First-principles data

## PuCl₂F in R3m
r2SCAN+rVV10 results
electron density of states mass: 19 m_e
effective density of conduction states at 300 K: 2.1e+21 per cm³
distance to the conduction bottom of the other spin: 1.58 eV
hole mass: 26 m_e
hole density of states mass: 11 m_e
effective density of valence states at 300 K: 9.6e+20 per cm³

## yttrium silver sulfide Y₆Ag₂S in P2₁/c
r²SCAN results
field gradient Vzz (Ag): 10.1 ×10²¹ V/m²
field gradient's asymmetry (Ag): 0.60
field gradient Vzz (S): 0.75 ×10²¹ V/m²
field gradient's asymmetry (S): 0.83
quadrupole coupling size (S): 1.26 MHz
highest NQR line (S): 0.700 MHz

## Ag3Au2Bi2 in C2/m, 197Au Mössbauer spectrum
r²SCAN results
quadrupole splitting (Au): 0.72 mm/s
field gradient Vzz (Au): 6.13 ×10²¹ V/m²
field gradient's asymmetry (Au): 0.83

## Mn-Ni-Ir-Al compound Mn₄NiIrAl₂ in P4̄m2
r²SCAN results
quadrupole coupling size (Ir): 76.3 MHz
highest NQR line (Ir): 38.1 MHz